{"compound": "monoclinic Co2Cs4F2SSe3", "space_group": "Cm, #8", "method": "PBEsol", "remark": "doubtful", "average electron effective mass [m_e]": 2.15}
{"compound": "rhombohedral BaCl4Sr", "space_group": "R-3m, #166", "method": "GLLB-SC", "average electron effective mass [m_e]": 0.43}
{"compound": "tetragonal Br4I2Rb2Te", "space_group": "I4/m, #87", "method": "AM05", "average electron effective mass [m_e]": 0.53}
{"compound": "monoclinic Bi2O2Sr2Te3", "space_group": "C2/m, #12", "method": "HSE06", "remark": "doubtful", "average electron effective mass [m_e]": 0.32}
{"compound": "orthorhombic CuLi2PS4", "space_group": "Aem2, #39", "method": "PBEsol", "remark": "doubtful", "average electron effective mass [m_e]": 1.24}
{"compound": "orthorhombic CsH3Na2", "space_group": "Immm, #71", "method": "HSEsol", "remark": "doubtful", "average electron effective mass [m_e]": 0.49}
{"compound": "monoclinic AsO3Sr", "space_group": "C2/m, #12", "method": "PBEsol+D3", "remark": "doubtful", "average electron effective mass [m_e]": 0.27}
{"compound": "tetragonal KLi2O4V", "space_group": "I-42m, #121", "method": "optB88-vdW", "average electron effective mass [m_e]": 3.86}
{"compound": "tetragonal GaLiSe2", "space_group": "I-42d, #122", "method": "MGGAC", "average electron effective mass [m_e]": 0.36}
{"compound": "Cs2SnHgBr6", "space_group": "R-3", "method": "HSE06", "remark": "doubtful", "average electron effective mass [m_e]": 0.21}
{"compound": "monoclinic Bi5S2SbTe7", "space_group": "Cm, #8", "system": "two-dimensional crystal, 1-layer-thick film", "method": "HSE06+D3(BJ)", "average electron effective mass [m_e]": 0.17}
{"compound": "cubic AlF6Lu", "space_group": "Fm-3m, #225", "method": "PBEsol+D3(BJ)", "average electron effective mass [m_e]": 0.55}
{"compound": "monoclinic Al3As2P", "space_group": "C2, #5", "method": "LDA", "average electron effective mass [m_e]": 0.30}
{"compound": "RbNaCdTe2", "space_group": "Cccm", "method": "mTASK", "average electron effective mass [m_e]": 1.10}
{"compound": "cubic AsB4P3", "space_group": "P-43m, #215", "method": "WC", "average electron effective mass [m_e]": 0.38}
{"compound": "monoclinic LaO6Sr2Ta", "space_group": "C2/m, #12", "method": "WC", "average electron effective mass [m_e]": 0.74}
{"compound": "tetragonal Mg8S6SeTe", "space_group": "I-42m, #121", "method": "LDA", "average electron effective mass [m_e]": 0.25}
{"compound": "PdTl2Br2Cl4", "space_group": "I4/mmm", "method": "SG4", "average electron effective mass [m_e]": 0.52}
{"compound": "monoclinic BrCl3Nb", "space_group": "C2/m, #12", "method": "rev-vdW-DF2", "average electron effective mass [m_e]": 1.92}
{"compound": "TaPtIn", "space_group": "F-43m", "method": "TASK", "average electron effective mass [m_e]": 0.24}
{"compound": "orthorhombic Al4AsInP4", "space_group": "Imm2, #44", "method": "HSEsol+SOC", "remark": "doubtful", "average electron effective mass [m_e]": 0.37}
{"compound": "monoclinic CsInP2Zn", "space_group": "C2/m, #12", "method": "HISS+SOC", "remark": "doubtful", "average electron effective mass [m_e]": 0.38}
{"compound": "monoclinic Ag4GeS6Si", "space_group": "Cm, #8", "method": "PBEsol", "average electron effective mass [m_e]": 0.17}
{"compound": "monoclinic AlGa5P4Sb2", "space_group": "Cm, #8", "method": "r²SCAN", "remark": "doubtful: the gap is so narrow that the bands may be inverted", "average electron effective mass [m_e]": 0.09}
{"compound": "monoclinic Cd2Pb2S5Sn", "space_group": "Cm, #8", "method": "MS-PBEl", "average electron effective mass [m_e]": 0.30}
{"compound": "monoclinic Br2CdI2Pb", "space_group": "C2/m, #12", "system": "two-dimensional crystal, 2L", "method": "r2SCAN+D3(BJ)", "remark": "doubtful", "average electron effective mass [m_e]": 0.80}
{"compound": "trigonal CF2Sc2", "space_group": "P-3m1, #164", "method": "HSE12s", "average electron effective mass [m_e]": 0.62}
{"compound": "triclinic CdCs2GeOS3", "space_group": "P1, #1", "method": "HSE06", "average electron effective mass [m_e]": 0.41}
{"compound": "rhombohedral AuBa2N", "space_group": "R-3m, #166", "method": "r²SCAN", "average electron effective mass [m_e]": 0.26}
{"compound": "Sn3Cl8", "space_group": "P21/c", "method": "r²SCAN", "average electron effective mass [m_e]": 2.59}
{"compound": "triclinic BGaIn2NP3", "space_group": "P1, #1", "method": "TPSS", "remark": "doubtful: the gap is so narrow that the bands may be inverted", "average electron effective mass [m_e]": 0.15}
{"compound": "rhombohedral AsGaIn5NP4", "space_group": "R3, #146", "method": "r2SCAN+D3(BJ)-ATM", "average electron effective mass [m_e]": 0.06}